Simulation summary

1. tetragonal NbPtAl₂ in #123, -0.75% uniaxial strain along [001]: DFT-r2SCAN near-Fermi-level density of states (DOS, window half-width ≈ 0.2 eV) 0.457 states/eV per atom, mean Fermi speed 4.557 10⁵ m/s, strain energy -0.026 meV/atom, uniaxial stress (tension positive) -0.064 GPa
2. NbWPt2 in Pmmm: DFT-PBEsol incompressibility 289 GPa
3. GaAl4As5 in I-4m2: MACE-MPA-0 (machine-learned potential) lowest q = 0 optical phonon frequency ν_opt (minus sign if imaginary) 66.58 cm-1
4. trigonal Cd₅ZnTe₆ in #156: optB86b-vdW+U theoretical band gap 0.59 eV
5. Sn2ZrTiS4Se4 in C2/m: r2SCAN+D3(BJ) average distance from the Sn site to its 6 nearest neighbors 2.615 angstrom
6. cubic Fe₂CoPb in #216: DFT-r2SCAN magnetic moment per atom 1.69 μ_B/atom
7. tetragonal NiCuZnAl in #99: SCAN formation enthalpy -0.39 eV atom⁻¹
8. rhombohedral BeZnSe₂ in #160, +2% uniaxial strain along [0001]: DFT-r2SCAN theoretical minimum direct band gap 2.722 eV
9. Ga5N3O3 in Pmm2: r2SCAN+D3(BJ) direction-averaged optical dielectric constant 4.272, n_avg (long-wavelength limit, mean over directions) 2.067
10. orthorhombic TaZr₃Ga₂ in #42: SCAN theoretical band gap 0.00 eV
11. cubic SrMgTi₂O₆ in #225: LDA+U (remark: doubtful) hole effective mass (harmonic mean over directions) 1.213 m₀
12. hexagonal NdHI₂ in #194, on the lattice of LaHI2: HSE12s (remark: doubtful) theoretical band gap 3.52 eV